Calculated properties

In5AlP4As2 [#6], neutral P-on-As antisite (next to 2 Al and 2 In), 24-atom cell, chemical potentials of the pure elements / SCAN (remark: doubtful: it includes the strain energy of another functional's geometry) / formation energy E_f: -0.07 eV
Mg3HfCo8 [P3m1], neutral Mg vacancy (next to 12 Co and 4 Mg), 36-atom cell, from the pure elements / SevenNet-0 (machine-learned potential) / formation energy E_f: 1.90 eV
ZrIrIn5 [#123], neutral vacant Zr site, 28-atom cell, chemical potentials of the pure elements / r²SCAN-L (remark: doubtful: it includes the strain energy of another functional's geometry) / formation energy E_f: 0.15 eV
La2ZnGa2 [#12], neutral vacant Ga site (9-fold site), 30-atom cell, chemical potentials of the pure elements / HSE06 (remark: doubtful: it includes the strain energy of another functional's geometry) / formation energy E_f: 2.21 eV
VPt2Pd6 [#69], neutral vacant Pd site (next to 8 Pd, 2 Pt and 2 V), 27-atom cell, chemical potentials of the pure elements / HSE06 (remark: doubtful: it includes the strain energy of another functional's geometry) / formation energy E_f: 1.34 eV
BaMnAl3 [#221], neutral Ba-on-Al antisite, 40-atom cell, chemical potentials of the pure elements / LDA (remark: doubtful: it includes the strain energy of another functional's geometry) / formation energy E_f: 1.81 eV
Mg2Pt9Ga [#123], neutral vacant Mg site, 24-atom cell, chemical potentials of the pure elements / OFR2 (remark: doubtful: it includes the strain energy of another functional's geometry) / formation energy E_f: 3.43 eV
ZrPd12Bi3 [#123], neutral vacant Pd site (site 1 of 5), 32-atom cell, chemical potentials of the pure elements / PBEsol / formation energy E_f: 2.27 eV